According to HSE06, as a correction to r²SCAN+rVV10, a (010)-oriented surface of orthorhombic InAsS3 in Cmc21, No. 36 has an ionisation potential at the HSE06 level of 6.23 eV and an EA (HSE06) of 4.71 eV.